Simulation summary

At the r2SCAN shifted to the HSE06 gap level, RbIrIO6 (P312) shows a refractive index at 589 nm (across c) of 2.12 and a refractive index at 589 nm (along c) of 1.87.

According to r2SCAN+rVV10, As2 Bi1 La6 S3 (C2/m) has a states at the Fermi level per eV per atom of its element (S 3p) of 0.047.

At the r2SCAN shifted to the HSE06 gap level, Ag2 F4 Pb1 (I41/amd) shows a refractive index at long wavelengths of 1.82, an electronic permittivity of 3.33, a refractive index at 589 nm of 1.86, a birefringence at long wavelengths of 0.037, a birefringence at 589 nm of 0.046 and a Abbe number of 28.

At the r2SCAN level, recoil-free γ-ray resonance absorption by tin-119 in Li3 O12 Sn1 V4 (P1) shows an isomer shift against CaSnO3 or SnO2 (Sn) of 0.28 mm/s, a quadrupole splitting (Sn) of -0.49 mm/s, a field gradient Vzz (Sn) of 5.57 ×10²¹ V/m² and a field gradient's asymmetry (Sn) of 0.59.

At the r2SCAN+rVV10 level, Ba2 Ge1 Rh2 Si1 (P4mm) shows a colour CIELAB (L*) of 67, a colour CIELAB (a*) of 10, a colour CIELAB (b*) of 1 and a colour CIELAB (C*) of 10.

At the r2SCAN level, Hf2 In3 Sc3 (Immm) shows a mean Bader basin volume (Sc) of 13.3 Å³, a mean Bader basin volume (Hf) of 23.1 Å³ and a mean Bader basin volume (In) of 31.0 Å³.

At the r2SCAN level, In12 Pd1 Y4 (Im-3m) shows a mean Bader charge (Y) of 1.51 e, a mean Bader charge (Pd) of -0.84 e and a mean Bader charge (In) of -0.43 e.

At the r2SCAN level, Cu2 La2 Sn3 (Cmcm) shows a permittivity at 633 nm (ε1) of 2.7 and a permittivity at 633 nm (ε2) of 22.

At the r2SCAN level, Na1 O6 Pr2 Ru1 (P21/c) shows a mean Bader basin volume (Na) of 7.0 Å³, a mean Bader basin volume (Pr) of 17.0 Å³, a mean Bader basin volume (Ru) of 9.6 Å³ and a mean Bader basin volume (O) of 13.4 Å³.

According to r2SCAN+rVV10, Y4BBr6 (C2/c) has a magnetisation of 0.012 T and a spin polarisation at Fermi level of -8 %.

At the r2SCAN level, Rh9Ir2Pt (P4/mmm) shows a colour CIELAB (L*) of 92, a colour CIELAB (a*) of -1, a colour CIELAB (b*) of 3 and a colour CIELAB (C*) of 3.

According to r2SCAN, Ca5 Ga1 Pd2 (I4/mcm) has a resistivity times mean free path along worst axis of 55.8 ×10⁻¹⁶ Ω m².